Computed values

PET-OMAD-S (machine-learned potential) run on tetragonal Ir₄Rh (No. 87), (110) facet, d_slab = 4.3 Å finished: γ_surf = 3.5 J/m²